DFT results

hybrid DFT (HSE06) gives the (11-20) surface of BaCaNi4Ge2 (space group #187) (6.1 Å slab) (remark: doubtful: it includes the strain energy of another functional's geometry) a surface energy of 1.13 J/m².
CHGNet 0.3.0 (machine-learned potential) predicts that the (100) surface of SrPd2InSi (space group P4/nmm) (6.5 Å film) has a surface energy of 0.55 J/m².
SevenNet-l3i5 (machine-learned potential) predicts that the (100) surface of V2PtSi2 (space group #127) (6.2 Å slab) has a surface energy of 1.33 J/m².
SOGGA gives the (101) surface of Nb4CrSi3 (space group #140) (10.9 Å slab) (remark: doubtful: it includes the strain energy of another functional's geometry) a surface energy of 2.79 J/m².
mBEEF gives the (100) surface of YAlN2 (space group Pna21) (11.9 Å film) (remark: doubtful: it includes the strain energy of another functional's geometry) a surface energy of 1.43 J/m².
PET-MAD-S 1.6 (machine-learned potential) gives the (010) surface of Ta3Al (space group Cmcm) (9.5 Å film) a surface energy of 2.62 J/m².
DFT-PBEsol gives the (100) surface of LaPt3Sb (space group I4mm) (10.4 Å film) a surface energy of 1.17 J/m².
DFT (r2SCAN) gives the (010) surface of FrLi2As (space group Pmmn) (17.6 Å film) a surface energy of 0.34 J/m².
HISS predicts that the (110) surface of Ag3CuAl3 (space group #107) (4.2 Å slab) (remark: doubtful: it includes the strain energy of another functional's geometry) has a surface energy of 0.95 J/m².
hybrid DFT (HSE06) predicts that the (10-11) surface of Nb7Ir6 (space group R-3m) (4.5 Å film) (remark: doubtful: it includes the strain energy of another functional's geometry) has a surface energy of 2.89 J/m².
hybrid DFT (HSE06) gives the (100) surface of CaRhNiSi2 (space group #119) (5.9 Å slab) (remark: doubtful: it includes the strain energy of another functional's geometry) a surface energy of 1.48 J/m².
HISS predicts that the (110) surface of orthorhombic Mo2C (11.1 Å slab) (remark: doubtful: it includes the strain energy of another functional's geometry) has a surface energy of 3.19 J/m².